Calculated properties

An O atom (of a hydroxyl; neighbours Zn at 1.96 Å (which has 4 O), Zn at 2.00 Å (4 O), Zn at 2.21 Å (4 O); H at 0.979 Å; 0.98 Å from the defect) at interstitial H (charge +1; as a hydroxyl; nearest metals Zn at 2.4 Å, Zn at 2.4 Å, Zn at 2.6 Å, Ga at 2.8 Å and Zn at 2.8 Å) in amorphous In-Ga-Zn oxide (In:Ga:Zn = 1:3:6) (1 eV broadening, energy scale calibrated to ZnO's measured peak) was studied in LAK with a full core hole on r2SCAN geometries (remark: such values missed their lab check; a learned potential made the glass; includes a lasting rearrangement of the glass), where its rising-edge energy at 0.25 Mb in the O K-edge absorption spectrum equals 534.07 eV, its centre of gravity of the oxygen K-edge X-ray absorption spectrum over 528–548 eV equals 539.31 eV and its photon energy hν of the single maximum in the O K-edge photoabsorption cross-section equals 537.0 eV. Within r2SCAN with half a core hole, an O atom (neighbours Zn at 1.90 Å (which has 4 O), Zn at 1.94 Å (4 O), Zn at 1.98 Å (4 O), Zn at 1.98 Å (4 O)) in amorphous In-Zn oxide (In:Zn = 1:2) (defect-free, quenched sample 5, 1 eV broadening, energy scale calibrated to ZnO's measured peak) (remark: such values missed their lab check; a learned potential made the glass) is found to have a rising-edge energy at 0.25 Mb in the O K-edge absorption spectrum of 532.29 eV, a centre of gravity of the oxygen K-edge X-ray absorption spectrum over 528–548 eV of 538.95 eV and a photon energy hν of the single maximum in the O K-edge photoabsorption cross-section of 537.1 eV. Within r2SCAN with half a core hole, an O atom (neighbours Ga at 1.84 Å (which has 4 O), Ga at 1.92 Å (5 O), Ga at 1.98 Å (6 O)) in amorphous indium gallium oxide with an atomic In:Ga ratio of 1:2 (defect-free, quenched sample 4, 1 eV broadening, energy scale calibrated to ZnO's measured peak) (remark: such values missed their lab check; a learned potential made the glass) is found to have a rising-edge energy at 0.25 Mb in the O K-edge absorption spectrum of 532.95 eV, a centre of gravity of the oxygen K-edge X-ray absorption spectrum over 528–548 eV of 539.39 eV, an E_peak (O K-edge XAS, peak 1 of 3) of 535.0 eV, an O K-edge photoabsorption peak location (no. 2 of 3) of 541.0 eV and an energy of the 3rd of 3 peaks in the O K-edge XAS spectrum of 545.0 eV. An O atom (neighbours Ga at 1.83 Å (which has 4 O), Zn at 1.91 Å (4 O), In at 2.08 Å (5 O)) in non-crystalline In–Ga–Zn oxide with [In]:[Ga]:[Zn] = 2:1:3 (defect-free, quenched sample 3, 1 eV broadening, energy scale calibrated to ZnO's measured peak) was studied in r2SCAN with half a core hole (remark: such values missed their lab check; a learned potential made the glass), where its rising-edge energy at 0.25 Mb in the O K-edge absorption spectrum equals 531.96 eV, its centre of gravity of the oxygen K-edge X-ray absorption spectrum over 528–548 eV equals 538.85 eV, its E_peak (O K-edge XAS, peak 1 of 4) equals 535.4 eV, its O K-edge photoabsorption peak location (no. 2 of 4) equals 538.4 eV, its energy of the 3rd of 4 peaks in the O K-edge XAS spectrum equals 542.2 eV and its O K-edge XAS peak position (4th of 4 peaks) equals 544.2 eV.